DFT results

| compound | system | functional | remark | intrinsic coercive field for forward switching, from the steepest slope of the energy path [MV/cm] | theoretical intrinsic coercivity from the steepest slope of the polarization-reversal path, backward [MV/cm] |
|---|---|---|---|---|---|
| wurtzite AlN with Be on 16.7% of the cation sites and Ge on 16.7% of the cation sites | stress-free, one quasi-random Al32Be8Ge8N48 cell, uniform polarization reversal through the layered hexagonal structure | r2SCAN | the same calculation in r2SCAN+rVV10 missed its lab check; real films switch at far lower fields | 36.0 | 35.4 |
| polar orthorhombic (Pca21) Hf0.5Zr0.5O2 with Be on 3.12% of the cation sites and compensating vacancies on 1.56% of the O sites | (001) film at -2% biaxial strain, one quasi-random Zr16Hf15BeO63 cell, uniform polarization reversal with the polar and spacer layers swapping roles | LDA | the same calculation in r2SCAN+rVV10 missed its lab check; real films switch at far lower fields | 10.1 | 10.0 |
| Pca2₁ Hf0.5Zr0.5O2 with 6.25% Mg on cation sites, compensated by vacancies on 3.12% of O sites | uniform cation-plane-crossing switching path through Pbcm (oxygen crosses), (001) film, ε_biax = -2%, one quasirandom Hf15Zr15Mg2O62 cell | PBEsol | the same calculation in r2SCAN+rVV10 missed its lab check; real films switch at far lower fields | 23.7 | 14.7 |
| wurtzite Al0.75Sc0.25N with Zn on 2.08% of the cation sites and Zr on 2.08% of the cation sites | stress-free, one quasi-random Al34Sc12ZrZnN48 cell, uniform polarization reversal through the layered hexagonal structure | r2SCAN | the same calculation in r2SCAN+rVV10 missed its lab check; real films switch at far lower fields | 17.9 | 16.9 |
| Mg and Zr co-doped wurtzite AlN (16.7% and 16.7% of cation sites, respectively) | (0001) film, -2% biaxial strain, Al32Mg8Zr8N48 SQS cell, homogeneous polarization switching via the h-BN-like structure | PBEsol | the same calculation in r2SCAN+rVV10 missed its lab check; real films switch at far lower fields | 29.8 | 29.1 |
| wurtzite ZnO with Be on 8.33% of the cation sites | (0001) film at -2% biaxial strain, one quasi-random Zn44Be4O48 cell, uniform polarization reversal through the layered hexagonal structure | r²SCAN+rVV10 | this method missed its lab check; real films switch at far lower fields | 41.2 | 42.3 |
| Mg- and Mo-codoped o-ZrO2 (Pca2₁), Mg at 3.12% and Mo at 3.12% of the cation sublattice | no applied stress, one quasirandom Zr30MgMoO64 supercell, single-domain homogeneous reversal, Pbcm-mediated, O crossing from one side of the cation planes to the other | PBEsol | the same calculation in r2SCAN+rVV10 missed its lab check; real films switch at far lower fields | 14.3 | 14.3 |
| Zn and Hf co-doped wurtzite AlN (16.7% and 16.7% of cation sites, respectively) | (0001) film, +2% biaxial strain, Al32Zn8Hf8N48 SQS cell, homogeneous polarization switching via the h-BN-like structure | PBEsol | the same calculation in r2SCAN+rVV10 missed its lab check; real films switch at far lower fields | 17.3 | 17.0 |
| Al- and Ta-codoped o-HfO2 (Pca2₁), Al at 6.25% and Ta at 6.25% of the cation sublattice | uniform cation-plane-crossing switching path through Pbcm (oxygen crosses), (001) film, ε_biax = 0%, one quasirandom Hf28Al2Ta2O64 cell | LDA | the same calculation in r2SCAN+rVV10 missed its lab check; real films switch at far lower fields | 16.6 | 15.9 |
| o-HfO2 (Pca2_1) anion-doped with S on 6.25% of the anion sublattice | σ = 0, Hf32O60S4 cell, uniform +P → tetragonal → −P switching | r2SCAN | the same calculation in r2SCAN+rVV10 missed its lab check; the tetragonal structure is distorted; real films switch at far lower fields | 17.1 | 17.2 |
| polar orthorhombic (Pca21) HfO2 with Gd on 12.5% of the cation sites and compensating vacancies on 3.12% of the O sites | (111) film at -2% biaxial strain, one quasi-random Hf28Gd4O62 cell, uniform polarization reversal with the polar and spacer layers swapping roles | r2SCAN | the same calculation in r2SCAN+rVV10 missed its lab check; includes an atom's hop to another site; real films switch at far lower fields | 12.1 | 3.7 |
| Ge- and Ti-codoped o-ZrO2 (Pca2₁), Ge at 3.12% and Ti at 3.12% of the cation sublattice | no applied stress, one quasirandom Zr30GeTiO64 supercell, single-domain homogeneous reversal, Pbcm-mediated, O crossing from one side of the cation planes to the other | r2SCAN | the same calculation in r2SCAN+rVV10 missed its lab check; real films switch at far lower fields | 15.5 | 15.6 |
| La- and Mo-codoped o-Hf0.5Zr0.5O2 (Pca2₁), La at 12.5% and Mo at 6.25% of the cation sublattice | no applied stress, one quasirandom Hf13Zr13La4Mo2O64 supercell, single-domain homogeneous reversal, Pbcm-mediated, O crossing from one side of the cation planes to the other | PBEsol | the same calculation in r2SCAN+rVV10 missed its lab check; real films switch at far lower fields | 16.1 | 21.6 |
| Pca2₁ ZrO2 with 6.25% Lu on cation sites, compensated by vacancies on 1.56% of O sites | (001) film with ε_xx = ε_yy = 0% in the film plane, one Zr30Lu2O63 SQS supercell, all polar units switched together via the tetragonal phase | PBEsol | the same calculation in r2SCAN+rVV10 missed its lab check; real films switch at far lower fields | 8.0 | 6.7 |
| In and Y co-doped wurtzite AlN (4.17% and 4.17% of cation sites, respectively) | unstressed, one Al44In2Y2N48 SQS, uniform polarity inversion across the flat-layer hexagonal state | PBEsol | the same calculation in r2SCAN+rVV10 missed its lab check; real films switch at far lower fields | 27.3 | 26.5 |
| Sc- and P-codoped o-Hf0.5Zr0.5O2 (Pca2₁), Sc at 3.12% and P at 3.12% of the cation sublattice | no applied stress, one quasirandom Hf15Zr15ScPO64 supercell, single-domain homogeneous reversal, Pbcm-mediated, O crossing from one side of the cation planes to the other | r²SCAN+rVV10 | this method missed its lab check; real films switch at far lower fields | 35.2 | 35.6 |
| Hf0.5Zr0.5O2 in the polar orthorhombic (Pca2₁) phase with anion-site N (3.12%) and compensating vacancies on 1.56% of the O sites | (111) film with ε_xx = ε_yy = -2% in the film plane, one Hf16Zr16O61N2 SQS supercell, all polar units switched together via the tetragonal phase | r2SCAN | the same calculation in r2SCAN+rVV10 missed its lab check; the tetragonal structure is distorted; real films switch at far lower fields | 9.4 | 6.1 |
| Sr- and W-codoped o-ZrO2 (Pca2₁), Sr at 3.12% and W at 3.12% of the cation sublattice | zero external stress, single Zr30SrWO64 SQS cell, concerted ferroelectric switching via tetragonal geometry | r²SCAN+rVV10 | this method missed its lab check; real films switch at far lower fields | 9.3 | 7.0 |
| polar orthorhombic Hf0.5Zr0.5O2 containing Si on 6.25% of cation sites and uncompensated V_O on 1.56% of O sites | at zero stress, one Hf15Zr15Si2O63 SQS realization, spatially uniform switching, roles of polar and spacer layers exchanged | PBEsol | the same calculation in r2SCAN+rVV10 missed its lab check; real films switch at far lower fields | 31.5 | 13.2 |
| Pca2₁ HfO2 with 12.5% Sc on cation sites, compensated by vacancies on 3.12% of O sites | uniform cation-plane-crossing switching path through Pbcm (oxygen crosses), (001) film, ε_biax = +2%, one quasirandom Hf28Sc4O62 cell | r2SCAN | the same calculation in r2SCAN+rVV10 missed its lab check; includes an atom's hop to another site; real films switch at far lower fields | 16.8 | 18.1 |
| Mg and Hf co-doped wurtzite AlN (8.33% and 8.33% of cation sites, respectively) | (0001) film, 0% biaxial strain, Al40Mg4Hf4N48 SQS cell, homogeneous polarization switching via the h-BN-like structure | r2SCAN | the same calculation in r2SCAN+rVV10 missed its lab check; real films switch at far lower fields | 29.9 | 29.0 |
| indium-doped wurtzite GaN (8.33% of cation sites) | (0001) film, +1% biaxial strain, Ga44In4N48 SQS cell, homogeneous polarization switching via the h-BN-like structure | r2SCAN | the same calculation in r2SCAN+rVV10 missed its lab check; real films switch at far lower fields | 41.6 | 41.6 |
| wurtzite AlN doped with Zr (6.25% of cation sites), charge-compensated by cation vacancies (2.08% of cation sites) | (0001) film, 0% biaxial strain, Al44Zr3N48 SQS cell, homogeneous polarization switching via the h-BN-like structure | r2SCAN | the same calculation in r2SCAN+rVV10 missed its lab check; real films switch at far lower fields | 31.1 | 31.2 |
| Gd/F co-substituted polar orthorhombic Hf0.5Zr0.5O2, Gd at 12.5% of the cation sublattice and F at 6.25% of the anion sublattice | at zero stress, one Hf14Zr14Gd4O60F4 SQS realization, spatially uniform switching, roles of polar and spacer layers exchanged | PBEsol | the same calculation in r2SCAN+rVV10 missed its lab check; real films switch at far lower fields | 13.8 | 6.5 |